Calculated properties

Calculations on an O vacancy near the interface of m-ZrO₂(001) on a-SiO₂ (3.5 Å into the amorphous SiO2 from interface 2, at a site bonded to 2 Si) with HSE06 (remark: one site in one model; a metastable level; a nearby site is lower; a lower state of another sort isn't counted; includes a wider rearrangement of the stack; this method missed its lab check) yield a thermodynamic transition level ε(+2/+1) referenced to the valence band maximum of monoclinic ZrO₂ of 3.11 eV, a (+2/+1) charge-state transition energy measured downward from the bottom of the monoclinic ZrO₂ conduction band of 2.09 eV, a Fermi level above the amorphous SiO₂ VBM at which charge states +2 and +1 have equal formation energy of 3.73 eV and a depth of the (+2/+1) defect level below the conduction band edge of amorphous SiO₂ of 3.74 eV.